Computed values

We ran B3LYP-D4/C-PCM with no outer waters on aqueous-phase [Al(C2H3O2)3(H2O)3] (octahedral, singlet, ligand bound by 3 carboxyl O; ligand, in any protonation state: acetate) and found that its Al–O(carboxyl) distance is 1.883 Å, its shortest Al–O(water) distance is 1.935 Å and its max. aluminum–water bond length r(Al–O_w) is 1.945 Å.
We ran B3LYP-D4/C-PCM with no outer waters on aqueous [Al(C2H3O2)(H2O)5]²⁺ (octahedral, singlet, ligand bound by 1 carboxyl O; ligand, in any protonation state: acetate) and found that its Al–O(carboxyl) distance is 1.843 Å, its shortest Al–O(water) distance is 1.891 Å and its max. aluminum–water bond length r(Al–O_w) is 1.938 Å.
When the aqueous species Al(C4H5O6)(H2O)4²⁺ (octahedral, singlet, ligand bound by 1 alcohol OH and 1 carboxyl O, protonated at alcohol O, carboxyl O and coordinated alcohol O; ligand, in any protonation state: L-tartrate) is calculated with B3LYP-D4/C-PCM with no outer waters, the Al–O(carboxyl) distance is 1.851 Å, the bond length from Al to the ligand's alcohol OH is 1.915 Å, the shortest Al–O(water) distance is 1.892 Å and the max. aluminum–water bond length r(Al–O_w) is 1.931 Å.
When [Al(C4H5NO4)(H2O)3]⁺ in aqueous solution (octahedral, singlet, ligand bound by 1 amine N and 2 carboxyl O; ligand, in any protonation state: iminodiacetate) is calculated with B3LYP-D4/C-PCM with no outer waters, the Al–O(carboxyl) distance is 1.846 Å, the Al–N(amine) bond length is 2.013 Å, the shortest Al–O(water) distance is 1.916 Å and the max. aluminum–water bond length r(Al–O_w) is 1.975 Å.